First-principles data

DFT-r2SCAN gives an In atom (bonded to 5 O; 3.77 Å from the defect) at interstitial H (charge -1; as a hydroxyl; nearest metals Zn at 2.3 Å, In at 2.5 Å, In at 2.6 Å, In at 3.0 Å and Ga at 3.5 Å) in amorphous InGaZnO4 of low density (5.53 g/cm³) (remark: not checked against measurements; a learned potential made the glass; metals trap two of the electrons, and in HSE06 such forms are almost never as stable as charge +1; includes a lasting rearrangement of the glass; without the cell's charged background, about 0.2 eV higher per unit of positive charge; with the core hole its sign may differ) an initial-state In 1s binding-energy shift (relative to its element's mean in the defect-free film) of -0.02 eV and an initial-state In 1s binding-energy shift (relative to the same atom without the defect) of -0.42 eV.